{"formula": "Ce4MgRh6Ge6", "sg": "Im-3m", "xc": "r2SCAN", "remark": "the magnetic order is undecided", "magnetic moment [μB per atom]": 0.19}
{"formula": "Rh2PtIn", "sg": "I4/mmm", "xc": "r2SCAN", "magnetic moment [μB per atom]": 0.21}
{"formula": "Na3BN2", "sg": "P4_2/mnm", "xc": "r2SCAN", "magnetic moment [μB per atom]": 0.00}
{"formula": "RaSrSb", "sg": "Pnma", "xc": "r2SCAN+rVV10", "magnetic moment [μB per atom]": 0.33}